Relaxed structures from a DFT study of HCN adsorbed on Al-terminated NiAl(100)

They can include metastable forms and reference structures, such as a clean host or a free molecule. Learned potentials proposed many of the starting structures, and made any amorphous part.

A slab (Al48CHNNi36), relaxed in rev-vdW-DF2 with the first 48 atoms held:
87
Lattice="10.3862 0 0 -3.9947 9.5872 0 0 0 25" pbc="T T F"
Al 1.997 0.4 6
Al 5.992 1.198 6
Al -0.399 1.997 6
Al 3.595 2.796 6
Al 7.59 3.595 6
Al 1.198 4.394 6
Al 5.193 5.193 6
Al -1.198 5.992 6
Al 2.796 6.791 6
Al 6.791 7.59 6
Al 0.399 8.389 6
Al 4.394 9.188 6
Ni 0 0 7.44
Ni 3.995 0.799 7.44
Ni 7.989 1.598 7.44
Ni 1.598 2.397 7.44
Ni 5.593 3.196 7.44
Ni -0.799 3.995 7.44
Ni 3.196 4.794 7.44
Ni 7.19 5.593 7.44
Ni 0.799 6.392 7.44
Ni 4.794 7.19 7.44
Ni -1.598 7.989 7.44
Ni 2.397 8.788 7.44
Al 1.997 0.4 8.881
Al 5.992 1.198 8.881
Al -0.399 1.997 8.881
Al 3.595 2.796 8.881
Al 7.59 3.595 8.881
Al 1.198 4.394 8.881
Al 5.193 5.193 8.881
Al -1.198 5.992 8.881
Al 2.796 6.791 8.881
Al 6.791 7.59 8.881
Al 0.399 8.389 8.881
Al 4.394 9.188 8.881
Ni 0 0 10.321
Ni 3.995 0.799 10.321
Ni 7.989 1.598 10.321
Ni 1.598 2.397 10.321
Ni 5.593 3.196 10.321
Ni -0.799 3.995 10.321
Ni 3.196 4.794 10.321
Ni 7.19 5.593 10.321
Ni 0.799 6.392 10.321
Ni 4.794 7.19 10.321
Ni -1.598 7.989 10.321
Ni 2.397 8.788 10.321
Al 2.031 0.414 11.774
Al 6.002 1.185 11.774
Al -0.38 1.99 11.779
Al 3.574 2.797 11.768
Al 7.606 3.591 11.774
Al 1.162 4.39 11.77
Al 5.184 5.213 11.768
Al -1.224 5.968 11.771
Al 2.786 6.826 11.771
Al 6.79 7.553 11.774
Al 0.412 8.422 11.771
Al 4.408 9.173 11.779
Ni 5.592 3.196 13.084
Ni 7.993 1.595 13.193
Ni 3.122 4.842 13.184
Ni 0.74 6.431 13.167
Ni -1.579 7.977 13.211
Ni -3.912 9.532 13.191
Ni 4.075 0.859 13.319
Ni 1.6 2.436 13.316
Ni -0.817 3.943 13.332
Ni 7.165 5.495 13.32
Ni 4.758 7.173 13.316
Ni 2.437 8.825 13.332
Al 2.044 0.385 14.602
Al -0.38 1.909 14.625
Al 3.565 2.839 14.639
Al 1.173 4.468 14.63
Al 5.141 5.205 14.639
Al -1.212 5.997 14.616
Al 2.719 6.786 14.63
Al 6.822 7.552 14.602
Al 0.389 8.399 14.616
Al 4.482 9.204 14.625
Al 6.076 1.191 14.752
Al 7.629 3.52 14.751
N 5.02 3.578 15.54
C 6.196 2.794 15.985
H 6.303 2.721 17.078

A slab (Al48CHNNi36), relaxed in rev-vdW-DF2 with the first 48 atoms held:
87
Lattice="10.3862 0 0 -3.9947 9.5872 0 0 0 25" pbc="T T F"
Al 1.997 0.4 6
Al 5.992 1.198 6
Al -0.399 1.997 6
Al 3.595 2.796 6
Al 7.59 3.595 6
Al 1.198 4.394 6
Al 5.193 5.193 6
Al -1.198 5.992 6
Al 2.796 6.791 6
Al 6.791 7.59 6
Al 0.399 8.389 6
Al 4.394 9.188 6
Ni 0 0 7.44
Ni 3.995 0.799 7.44
Ni 7.989 1.598 7.44
Ni 1.598 2.397 7.44
Ni 5.593 3.196 7.44
Ni -0.799 3.995 7.44
Ni 3.196 4.794 7.44
Ni 7.19 5.593 7.44
Ni 0.799 6.392 7.44
Ni 4.794 7.19 7.44
Ni -1.598 7.989 7.44
Ni 2.397 8.788 7.44
Al 1.997 0.4 8.881
Al 5.992 1.198 8.881
Al -0.399 1.997 8.881
Al 3.595 2.796 8.881
Al 7.59 3.595 8.881
Al 1.198 4.394 8.881
Al 5.193 5.193 8.881
Al -1.198 5.992 8.881
Al 2.796 6.791 8.881
Al 6.791 7.59 8.881
Al 0.399 8.389 8.881
Al 4.394 9.188 8.881
Ni 0 0 10.321
Ni 3.995 0.799 10.321
Ni 7.989 1.598 10.321
Ni 1.598 2.397 10.321
Ni 5.593 3.196 10.321
Ni -0.799 3.995 10.321
Ni 3.196 4.794 10.321
Ni 7.19 5.593 10.321
Ni 0.799 6.392 10.321
Ni 4.794 7.19 10.321
Ni -1.598 7.989 10.321
Ni 2.397 8.788 10.321
Al 1.229 4.403 11.741
Al -1.202 6.009 11.746
Al 0.4 8.396 11.747
Al 1.939 0.389 11.751
Al 5.993 1.21 11.787
Al -0.441 1.983 11.798
Al 3.622 2.812 11.772
Al 7.587 3.556 11.818
Al 5.213 5.169 11.781
Al 2.818 6.785 11.752
Al 6.789 7.597 11.772
Al 4.39 9.204 11.806
Ni 3.86 0.776 13.139
Ni -0.736 4.064 13.149
Ni 1.619 2.419 13.205
Ni 0.826 6.422 13.152
Ni 4.817 7.148 13.213
Ni -1.593 7.98 13.234
Ni 2.394 8.752 13.231
Ni 10.338 0.01 13.338
Ni 3.217 4.792 13.264
Ni 7.219 5.617 13.261
Ni 5.649 3.211 13.411
Ni 7.838 1.462 13.497
Al 1.989 0.381 14.63
Al 5.718 1.122 14.582
Al -0.262 2.08 14.611
Al 3.554 2.794 14.625
Al 1.194 4.457 14.608
Al -1.115 6.002 14.62
Al 2.766 6.773 14.62
Al 6.843 7.574 14.64
Al 0.393 8.357 14.61
Al 7.665 3.72 14.679
Al 5.192 5.227 14.653
Al 4.438 8.95 14.76
N 8.485 2.21 15.528
C 7.802 1.015 15.653
H 6.891 1.044 16.325
